DFT results

PBEsol on HSE06 geometries gives As on Al's site in wurtzite AlN (space group P63mc) (charge +1, spin 1/2, about Cs symmetry, nucleus: N with 3 Al at 1.88 to 1.91 Å and 1 As at 2.04 Å, with the most spin) (remark: this charge is never the stable one) an isotropic ¹⁴N hyperfine coupling a of 65.5 MHz, an axial ¹⁴N hyperfine coupling b (A∥ = a + 2b) of 10.9 MHz, a quadrupole coupling eQVzz/h of ¹⁴N of 2.18 MHz and a net spin on the atom (in its Voronoi cell) of 0.227 electrons.